Calculated properties

Compound & Space group & Case & Theory & Remark & Result \\
\hline
NiSi2 & Fm-3m & free-standing 1.79 nm thick (100) film, 13 atomic layers, both faces Si-terminated, 300 K, current along [011] & RPBE on rescaled r2SCAN geometries & not checked against measurements & G_ball/W (ΔE_F = -0.2 eV) 14.4 G₀/nm; G_ball/W (ΔE_F = -0.1 eV) 15.4 G₀/nm; G_ball/W (ΔE_F = +0.1 eV) 16.7 G₀/nm; G_ball/W (ΔE_F = +0.2 eV) 16.4 G₀/nm \\
Ge-doped InGaZnO4 (R3m, 6.25% of Ga sites, 7.7×10²⁰ cm⁻³) & - & Ga/Zn layer-ordered crystal, periodic neutral dopants, pristine r2SCAN cell, no SOC & TASK on r2SCAN geometries & not checked against measurements & number of free electrons per dopant atom 1 \\
amorphous Si3N4 with 4.3 NH2 and 4.3 NH per nm² & - & bis(ethylcyclopentadienyl)ruthenium adsorbed on a full inhibitor layer of HCOOH (bound by HCOOH + NH2* → CHO2* + NH3; 4.3 per nm²), 1.16 nm² cell, gas at 10 Pa & transition-state theory on ωB97M-V//r2SCAN+rVV10 & not checked against measurements; one patch of a glass that a learned potential made; the slab has a lower form; with estimated vibrations & lg θ_eq for molecular adsorption at 250 °C, with no reactions considered -3.3 \\
a free-standing (100) film of 6 cation layers cut from antipolar orthorhombic (Pbca) ZrO2 & - & indexed on a 10.1 × 5.3 × 5.1 Å cell, with 3 H2O taken up on each face per 27 Å² cell & r2SCAN+rVV10 & not checked against measurements; some molecules are loosely bound and turn easily; sensitive to the arrangement of H & absolute difference in E_vac between the top and bottom surfaces 0.01 eV; IE shift vs. bare film (from bulk E_v, avg. of both faces) -1.28 eV \\
amorphous SiO2 with one OH group to six Si (modelled as Si36O75H6) & - & reaction Si-O + NH3 → Si-NH2 + H-O of one molecule with one Si-O bond, at one 1.64 Å bond picked for a low transition state, with the attacked Si bonded to 4 O, and the leaving O to 2 Si at an angle of 120° to the bond & r2SCAN+rVV10 & this method missed its lab check on reaction energies; the glass is a bond-switching model & E(product) − E(empty glass) − E(free molecule) -0.04 eV \\
In at the Σ5 (310)/[001] symmetric tilt GB in body-centred cubic Mo & - & ground-state solute position, one solute per 0.78 nm² of boundary & r²SCAN & - & nearest Mo neighbor distance of the In solute 2.72 Å; net Bader charge of the In solute -0.07 e; V_Voronoi of the In solute 18.5 Å3 \\
surface reaction CH2NH2_ads → CH2NH_ads + H_ads on single-crystal Ni(111) & - & - & rev-vdW-DF2 & - & length of the breaking N-H bond in the transition state 1.48 Å; magnitude of the imaginary vibrational wavenumber at the saddle point, slab kept rigid 1234 1/cm; net Bader charge of the adsorbate at the transition state -0.25 e; zero-point energy correction to the forward activation energy -0.29 eV \\
F⁺ fragment ion production via e⁻ + IrO2F → IrO2 + F⁺ + 2e⁻ in the gas phase & - & - & ωB97M-V//ωB97X-D3(BJ) & not checked against measurements & thermodynamic threshold energy at 0 K 21.37 eV \\
α-cristobalite SiO2(101) slab with a single-silanol surface coverage of 4.9 per nm² & - & ordered monolayer of the aminosilane C12H29NSi (O-H* + R-SiMe2(NMe2) → O-SiMe2R* + HNMe2, R = octyl), molecules packed at 2.45 per nm², 2 to a cell & optB88-vdW on rev-vdW-DF2 geometries & not checked against measurements & monolayer formation energy per molecule from the uncoated substrate and the vapor (negative values favorable) -1.70 eV \\
α-Al2O3 & - & indium incorporated on the aluminum sublattice, charge +1, spin 1/2, about C1 symmetry, nucleus: Al with 6 O at 1.85 to 1.97 Å, 3.33 Å from the atom with the most spin & r2SCAN on HSE06 geometries & the sign means little, as η is near 1 & ²⁷Al C_Q -2.01 MHz \\
Pca21-phase Hf0.5Zr0.5O2 with silicon on 3.12% of its cation sites and charge-uncompensated vacancies on 1.56% of its O sites & - & unstressed, one Zr16Hf15SiO63 special quasi-random structure, single-domain, long axis labelled 1, positive 3 along the polarization relative to the fluorite parent phase & HSE & not checked against measurements & stiffness coefficient C44 88 GPa; stiffness coefficient C55 81 GPa; stiffness coefficient C66 115 GPa \\
low-density a-InGaZnO4 model with ρ = 5.24 g·cm⁻³ & - & Zn atom (bonded to 4 O; 2.90 Å from the defect) at an O vacancy holding one H (charge +1; as H on metal; the missing O was bonded to 2 In and 1 Zn; nearest metals In at 2.0 Å, In at 2.1 Å, Zn at 2.2 Å, Zn at 3.1 Å and Ga at 3.2 Å) & r²SCAN & not checked against measurements; a learned potential made the glass; without the cell's charged background, about 0.2 eV higher per unit of positive charge; with the core hole its sign may differ & initial-state contribution to the Zn 1s binding energy shift from the average over Zn atoms in the defect-free film 0.20 eV; Zn 1s BE shift (initial state only, same atom, defective minus pristine) 0.11 eV \\